We ran PBEsol on orthorhombic Ti3GeO [Cmcm, orthorhombic] and found that its density of states within about 0.2 eV of the Fermi level is 0.569 states/eV per atom.
We ran HSE06+D3 on cubic Br [I-43m, cubic] and found that its density is 2.020 g/cm³, its mean distance to the nearest neighbour is 2.273 Å, its lattice constant a is 10.17 Å and its mean distance from the Br site to its first shell of neighbours is 2.273 Å. Experimentally, Br2 (solid, Cmce) has a density of 4.05 g/cm³ (solid).
We ran HSEsol on hexagonal YAgO2 [P6_3/mmc, hexagonal] and found that its computed band gap is 3.91 eV.
We ran r²SCAN+rVV10 on monoclinic AgCrP2S6 [P2/c, monoclinic] (+1.2% uniaxial deformation along [001]) (remark: not the ground state) and found that its largest spin moment on one atom is 3.036 μB, its energy relative to the unstrained cell is 0.856 meV/atom and its uniaxial stress, positive in tension is 1.217 GPa.
We ran r2SCAN on trigonal ZrTiC2 [P-3m1, trigonal] and found that its bulk modulus is 241 GPa.
We ran PBEsol on cubic Na2O [Fd-3m, cubic] ((111)-plane biaxial strain: +2%) and found that its energy relative to the unstrained cell is 1.975 meV/atom and its mean in-plane stress, positive in tension is 0.395 GPa.
We ran r2SCAN on BaBi2HfO6 [R3] (on the lattice of SrBi2HfO6) and found that its median energy of the optical transitions is 6.720 eV.
We ran PBE0 on orthorhombic LaTaN2O [Fmmm, orthorhombic] ((001)-plane biaxial strain: -0.75%) and found that its computed band gap is 2.34 eV. In experiments on unstrained LaTaN2O (phase not stated), the optical gap is 2.0 eV (powder, diffuse reflectance onset).
We ran r2SCAN on cubic Cs2PdF6 [Fm-3m, cubic] and found that its electron effective mass is 3.27 electron masses.
We ran PBEsol on monoclinic Ag3TeSe4 [C2/m, monoclinic] (C2/m-ordered, unlike-pair fraction 42%) and found that its density of states within about 0.4 eV of the Fermi level is 0.445 states/eV per atom.
When rhombohedral SrZrO3 [R3c, rhombohedral] (lattice parameters set to SrTiO3 values) is calculated with HSE06, the computed band gap is 5.93 eV.
When orthorhombic Cu2Cd2SSe3 [Cmmm, orthorhombic] is calculated with r²SCAN-L, the density of states within about 0.2 eV of the Fermi level is 0.503 states/eV per atom.